DFT results

According to RPA+ on r²SCAN's orbitals, interstitial silicon diffusion in hexagonal La2O3 (net charge 0) (remark: this method missed its lab check) has a diffusion barrier in the (0 0 1) plane of 1.07 eV.

At the DFT-HSE06 level, La migration by the interstitial mechanism in Y3Al5O12 [Ia-3d] (garnet, charge +3) (remark: r2SCAN's barrier changed by -0.34 eV from the smaller supercell to the larger, so it may not be converged in the cell's size; In r2SCAN a form with the displaced host atom further from the guest, or the host further rearranged, lies up to 0.4 eV below the lowest compact form) shows a ΔE_m for 3D migration of 1.76 eV.